PBE0-D3(BJ)//ωB97X-D3(BJ) predicts that the process W(CF3)F5(g) + e⁻ → W(CF3)F4⁺(g, rearranged) + F(g) + 2e⁻ (remark: not checked against measurements) has an Eth (thermochemical, 0 K) of 13.28 eV.
CCSD(T)//ωB97X-D3(BJ) predicts that I⁻ formation from gaseous TiI3 by electron-induced ion-pair dissociation, leaving TiI2⁺ (remark: not checked against measurements; some of this molecule's thresholds have a large triples correction) has an Eth (thermochemical, 0 K) of 7.78 eV.
CCSD(T)//ωB97X-D3(BJ) gives the reaction GaH(OH2)(g) + e⁻ → Ga(OH2)⁻(g, weakly bound fragment complex) + H(g) (remark: not checked against measurements) an Eth (thermochemical, 0 K) of 2.42 eV.
r2SCAN-D4//ωB97X-D3(BJ) predicts that the gas-phase dissociative ionization e⁻ + CF3CF=CH2 → CF3CFCH + H⁺ + 2 e⁻ (parent molecule: 2,3,3,3-tetrafluoropropene) has an Eth (thermochemical, 0 K) of 18.32 eV.
PBE0-D3(BJ)//ωB97X-D3(BJ) predicts that the gas-phase dissociative electron attachment e⁻ + HO2 → OH + O⁻ (parent molecule: hydroperoxyl radical) (remark: not checked against measurements) has an Eth (thermochemical, 0 K) of 1.52 eV.
CCSD(T)//ωB97X-D3(BJ) gives gas-phase dissociative attachment (e + VO(NH2) → NH2 + VO⁻) (remark: not checked against measurements; some of this molecule's thresholds have a large triples correction; spin-contaminated) an Eth (thermochemical, 0 K) of 2.20 eV.
B2GP-PLYP-D3(BJ)//ωB97X-D3(BJ) predicts that the gas-phase dissociative electron attachment e⁻ + WO2H(OiPr) → W(O)H(OiPr) + O⁻ (remark: not checked against measurements) has an Eth (thermochemical, 0 K) of 6.29 eV.
r2SCAN-D4//ωB97X-D3(BJ) predicts that the gas-phase dissociative electron attachment e⁻ + Zr(OiPr)3 → Zr(OiPr)2 + OiPr⁻ (remark: not checked against measurements; a ground state's spin is unsure) has an Eth (thermochemical, 0 K) of 3.46 eV.
r2SCAN-D4//ωB97X-D3(BJ) predicts that the electron-attachment-induced fragmentation of vapor-phase ZnHF into ZnH⁻ and neutral F (remark: not checked against measurements) has an Eth (thermochemical, 0 K) of 4.70 eV.
r2SCAN-D4//ωB97X-D3(BJ) gives the gas-phase dissociative electron attachment e⁻ + SnH2Ph → SnHPh⁻ + H (remark: not checked against measurements) an Eth (thermochemical, 0 K) of 0.63 eV.
r2SCAN-D4//ωB97X-D3(BJ) predicts that the gas-phase dissociative electron attachment e⁻ + CoCl2(NCMe) → CoCl2⁻ + MeCN (NCMe: acetonitrile) (remark: not checked against measurements) has an Eth (thermochemical, 0 K) of -1.60 eV.
PBE0-D3(BJ)//ωB97X-D3(BJ) predicts that the electron-attachment-induced cleavage of vapor-phase CHF2CN into neutral CHFCN and the atomic fluorine anion (parent molecule: difluoroacetonitrile) (remark: not checked against measurements) has an Eth (thermochemical, 0 K) of 1.13 eV.
PBE0-D3(BJ)//ωB97X-D3(BJ) gives the gas-phase dissociative ionization e⁻ + ZnEtF → ZnEt⁺ + F + 2 e⁻ (remark: not checked against measurements) an Eth (thermochemical, 0 K) of 12.29 eV.
ωB97M-V//ωB97X-D3(BJ) gives the gas-phase dissociative ionization e⁻ + Si(NMe2)(OMe) → Si(OMe) + NMe2⁺ + 2 e⁻ (remark: not checked against measurements; a ground state's spin is unsure; the ion is taken intact, though it has a lower isomer) an Eth (thermochemical, 0 K) of 12.82 eV.
PBE0-D3(BJ)//ωB97X-D3(BJ) predicts that the gas-phase dissociative electron attachment e⁻ + BCl(OtBu) → BCl⁻ + OtBu (remark: not checked against measurements) has an Eth (thermochemical, 0 K) of 4.27 eV.
ωB97M-V//ωB97X-D3(BJ) gives the gas-phase dissociative electron attachment e⁻ + BiCl → Bi⁻ + Cl (remark: not checked against measurements) an Eth (thermochemical, 0 K) of 1.98 eV.